DFT results

Calculations on an O atom (bonded to 1 Zr at 2.02 Å and 3 Ti at 2.09 to 2.11 Å; 3.0 Å from the defect's centre; 1.1 Å outside the electrode's outer plane that the polarization points towards) at interstitial N (1.4 Å outside the electrode's outer plane that the polarization points towards) in a stack of orthorhombic Hf0.5Zr0.5O2 between TiN(111) electrodes with LAK ΔSCF on r²SCAN geometries (remark: atoms' shifts narrowly missed their lab check; one small model of the interface; the stack's own moments are left out; the oxide's binding energies are probably too high) yield an O 1s XPS peak position in binding energy (E_F = 0, calibrated to one measured peak) of 531.24 eV.

With PBEsol ΔSCF on r²SCAN+rVV10 geometries, we obtain for a surface O atom (bonded to 2 Zr, and to Si of the adsorbate; 0.1 Å above the adsorbate-free surface's top heavy atom) beside reacted SiMe3(OMe) (split into C3H9Si (on O) and CH3O (on Zr)) on bare monoclinic ZrO2(-111) (coverage 0.75 per nm²) (remark: its lab check passed, but had no case like this; other products may be lower) an O 1s binding energy (referenced to the vacuum level of the adsorbate-free surface, calibrated to one measured line) of 536.02 eV and a XPS chemical shift of O 1s from the substrate component of 0.68 eV.